Simulation summary

InSbTe2 (C2/m) / PET-MAD-S 1.6 (machine-learned potential) / E_form -0.21 eV/atom
ordered Mg0.25Cd0.75Te (Pm-3m) / rSCAN / E_form -0.52 eV/atom
K2HfClBr5 (I4mm) / DFT-PBEsol / E_form -1.79 eV/atom
La2Ag3Ni (Pmm2) / vdW-DF-cx / E_form -0.19 eV/atom
RbKNaCuF6 (F-43m) / LAK / E_form -2.74 eV/atom
wurtz-stannite AgCd2GaS4 / DFT-PBEsol / E_form -0.58 eV/atom
SnTiO3 (Amm2) / DFT-PBEsol / E_form -2.38 eV/atom
Sc6RuS2 (P-62m) / MACE-MPA-0 (machine-learned potential) / E_form -0.88 eV/atom
BiCuHf2N4 (Cmcm) / WC / E_form -0.95 eV/atom
Li3AcSb2 (P-3m1) / DFT-r2SCAN / E_form -1.04 eV/atom
V8N (P42/mnm) / DFT-r2SCAN / E_form -0.39 eV/atom
TiSn3S8 (P3m1) / HSE06+D3(BJ) (remark: doubtful: it includes the strain energy of another functional's geometry) / E_form -0.81 eV/atom